Computed values

formula & space group & case & theory & remark & a$_{iso}$(⁸⁷Sr) [MHz] & dipolar hyperfine coupling constant T of ⁸⁷Sr (A∥ = a$_{iso}$ + 2T) [MHz] \\
\hline
tetragonal SrTiO$_{3}$ & No. 140 & Zn at the Ti position, charge -1, spin 1/2, about C1 symmetry, nucleus: Sr with 12 O at 2.51 to 2.97 Å, 2.51 Å from the atom with the most spin & PBEsol on HSE06 geometries & this charge is never the stable one; some of the distortion may be the host's own; the isotropic part lacks core polarization & 2.80 & -0.27 \\